BeCdZn₂S₄ in R3m, no. 160 was studied in TPSS, where its directional harmonic mean hole mass ⟨1/mh*⟩⁻¹ equals 0.553 mₑ. Within r2SCAN, magnesium germanium nitride in P6₃/mmc, no. 194 (on the lattice of FeGeN2) (remark: without LO-TO splitting) is found to have a highest optical phonon frequency at Γ of 962 cm-1.